Calculated properties

| crystal | symmetry | functional | bulk elastic modulus [GPa] |
|---|---|---|---|
| monoclinic BaSrPdO3 (barium strontium palladium oxide) | C2/m | r2SCAN | 102 |